First-principles data

Nb2TaTiSi2 (Immm)
functional: PET-OMat-S (machine-learned potential)
remark: doubtful: the cell and its end members may not have kept one structure
enthalpy of mixing ΔH_mix from the I4/mmm end members NbTiSi and NbTaSi: -16.41 meV atom⁻¹